DFT results

1. AuPdYZn in R3m, 197Au Mössbauer effect: DFT-r2SCAN quadrupole splitting (Au) 1.92 mm/s, field gradient Vzz (Au) 18.1 ×10²¹ V/m², field gradient's asymmetry (Au) 0.00